Computed values

NbVB (I4/mmm), neutral N interstitial, 30-atom cell by HSE06 => density of states N(E) averaged over approximately E_F ± 0.4 eV 0.273 states/eV per atom
BaYBi (I4/mmm) by PET-OMAD-S (machine-learned potential) (remark: without LO-TO splitting) => highest optical phonon frequency at Γ 148 cm⁻¹
tetragonal intermetallic Sr2CaMg3(110) surface (P4/mmm), 11.5 Å thick layer by r2SCAN+rVV10 => density of states N(E) averaged over approximately E_F ± 0.2 eV 0.915 states/eV per atom
orthorhombic Al3Cu3Ni3Nb2Ti (Imm2) by r2SCAN+rVV10 => density of states N(E) averaged over approximately E_F ± 0.4 eV 0.393 states/eV per atom, TiNiCuAl–NbNiCuAl mixing energy (F-43m endmembers as reference) -15.03 meV atom⁻¹
tetragonal intermetallic AgCuAl3(110) surface (I4mm), 7.9 Å thick layer by r2SCAN => E_surf 1.19 J/m2
monoclinic lanthanum gallium nitride (La2GaN3) (C2/c) by LC-ωPBE => calculated maximum gap around the Fermi energy 7.543 eV, calculated gap between the highest occupied and lowest unoccupied levels 7.543 eV
monoclinic PdTeO3 (P2_1/m), two-dimensional (2D) nanosheet, 1-layer-thick film by r2SCAN => electron effective mass 1.35 m0
monoclinic lanthanum molybdenum oxide (LaMoO4) (C2/c), (010)-oriented surface, 5.7 Å thick layer by HSE06 => maximum local spin moment 0.507 μ_B